Calculated properties

H interstitial in the interfacial region of Al<sub>2</sub>O<sub>3</sub> on In-terminated (001) InAs, 0.1 Å into the amorphous Al2O3 from interface 2, the lower cation-terminated (001) face of InAs against Al2O3, bonded to 1 O at charge +1, bonded to 1 O at charge -1 by HSE06 (remark: one site in one model; one charge is only metastable; includes a wider rearrangement of the stack; the H stays a proton, with its electrons on the stack's own atoms; a charge may be bound only by the small cell; an unsure charge correction; this method missed its lab check) => trap energy E<sub>T</sub> − E<sub>V</sub> for the +1/0 transition, with respect to the InAs valence band 0.79 eV, trap depth below the InAs conduction band edge, +1/0 transition -0.55 eV, thermodynamic transition level ε(+1/0) relative to the valence band maximum of amorphous Al<sub>2</sub>O<sub>3</sub> 2.63 eV, CTL (+1/0) depth below the a-Al<sub>2</sub>O<sub>3</sub> CBM 2.81 eV, trap energy E<sub>T</sub> − E<sub>V</sub> for the 0/-1 transition, with respect to the InAs valence band 0.76 eV, trap depth below the InAs conduction band edge, 0/-1 transition -0.51 eV